Simulation summary

AM05 gives the (100) surface of Pb5S4Se in Immm (8.6 Å film) an IP of 4.62 eV.
LDA gives a sheet of Ga<sub>2</sub>TeSe in Cm, monoclinic (thickness of 2 layers) (remark: doubtful) an IP of 4.65 eV.
PBE gives the (10-10) facet of Ga<sub>5</sub>AlN<sub>6</sub> in P31m, trigonal (4.8 Å slab) an IP of 5.54 eV.
PBEsol predicts that the (11-20) facet of HgZnTe<sub>2</sub> in P3m1, trigonal (4.4 Å slab) has an IP of 5.44 eV.
PBE0@PBE gives the (0001) facet of beta-Ge<sub>3</sub>N<sub>4</sub> (6.2 Å slab) an IP of 7.39 eV.
PBEsol gives the (11-20) facet of Al<sub>2</sub>O<sub>3</sub> in R3m, rhombohedral (9.1 Å slab) an IP of 6.72 eV.
HSE06@PBE gives the (010) facet of MgCd<sub>2</sub>C<sub>3</sub>N<sub>6</sub> in C2/m, monoclinic (15.5 Å slab) an IP of 5.67 eV.
PBE gives a sheet of WMoS4 in Cm (2 layers) (remark: doubtful) an IP of 5.37 eV.
r²SCAN+D3(BJ) gives a sheet of BiSbSeTe2 in R3m (2 layers) (remark: doubtful) an IP of 5.24 eV.
PBE+D3 gives the (110) facet of rocksalt LiH (14.1 Å slab) an IP of 4.33 eV.
r²SCAN+rVV10 gives a sheet of 3R-MoSSe in R3m, rhombohedral (thickness of 3 layers) (remark: doubtful) an IP of 6.04 eV.
PBE gives the (10-10) facet of Cd<sub>6</sub>S<sub>3</sub>TeSe<sub>2</sub> in P31m, trigonal (13.0 Å slab) an IP of 5.68 eV.
PBEsol predicts that the (11-20) facet of GaAlNP in P3m1, trigonal (5.2 Å slab) has an IP of 5.38 eV.
WC predicts that the (001) facet of YNbO<sub>4</sub> in P2/c, monoclinic (10.5 Å slab) has an IP of 7.20 eV.
PBE gives the (100) facet of MgZnO<sub>2</sub> in Pmn2<sub>1</sub>, orthorhombic (6.5 Å slab) an IP of 5.81 eV.
PBEsol gives a (110) film of SrF<sub>2</sub> (thickness ≈ 8 Å, Ba substituted for the outermost Sr) an IP of 6.23 eV.
HSEsol predicts that a sheet of Bi<sub>3</sub>SbSeSTe<sub>4</sub> (remark: doubtful) has an IP of 5.65 eV.
HSE06 gives the (110) facet of InAlN<sub>2</sub> in I-42d, tetragonal (4.9 Å slab) an IP of 5.73 eV.
PBEsol predicts that the (11-20) facet of MgZn<sub>4</sub>S<sub>5</sub> in R3m, rhombohedral (5.8 Å slab) has an IP of 6.16 eV.
PBE+U gives the (010) facet of ZnTiO<sub>3</sub> in Pna2<sub>1</sub>, orthorhombic (10.2 Å slab) an IP of 6.58 eV.
HSE06 predicts that the (110) surface of zinc-blende GaAs in F-43m (22.0 Å film) has an IP of 5.29 eV. In experiments on the (110) surface of GaAs (F-43m), the ionisation energy is 5.5 eV (zinc blende, single crystal, (110) face, cleaved in UHV).
HSE06@PBE gives the (100) facet of Cd<sub>2</sub>HgSSe<sub>2</sub> in Imm2, orthorhombic (8.5 Å slab) an IP of 6.21 eV.
r2SCAN gives the (010) facet of MgZn<sub>3</sub>O<sub>4</sub> in Cm, monoclinic (8.1 Å slab) an IP of 6.05 eV.
PBE predicts that the (11-20) facet of wurtzite ZnO (9.9 Å slab) has an IP of 6.11 eV. Measurements on ZnO (P63mc) find an ionisation energy of 7.82 eV (photoemission threshold).
LAK gives the (001) surface of ScInN2 in I41/amd (4.5 Å film) an IP of 3.89 eV.
PW91 gives a sheet of ZrSnS<sub>4</sub> in P2/m, monoclinic (thickness of 2 layers) an IP of 6.64 eV.
PBEsol predicts that a sheet of MgSnGe<sub>2</sub>O<sub>4</sub> (remark: doubtful) has an IP of 5.22 eV.
PBE gives the (010) facet of TiO<sub>2</sub> in Pnma, orthorhombic (3.7 Å slab) an IP of 7.90 eV. Experimentally, TiO2 (anatase, I41/amd) has an ionisation energy of 7.3 eV (valence band maximum relative to vacuum).
PBE predicts that the (001) surface of Mg3Zn2O5 in Immm (22.7 Å film) has an IP of 5.72 eV.
LDA predicts that a sheet of In<sub>2</sub>SeS in P6<sub>3</sub>mc, hexagonal (thickness of 3 layers) (remark: doubtful) has an IP of 6.30 eV.
PBEsol predicts that the (110) surface of half-Heusler ScNiSb in F-43m (19.2 Å film) has an IP of 3.93 eV.
PBE+D3(BJ) gives a sheet of InSbSeTe2 in R3m (1 layer) (remark: doubtful) an IP of 5.43 eV.